crystal  system  theory  remark  max. O-O bond length (adsorbate) [angstrom]
O3 adsorbed on Rh(111) precovered with 1.9 (Cp) per nm²  1.57 nm² cell  rev-vdW-DF2  includes a transfer of charge that depends on the cell, and is probably overstated; an adsorbed state may be short-lived; only a state on top of the layer, and a chemisorbed one may have been missed; it may split as it lands  1.34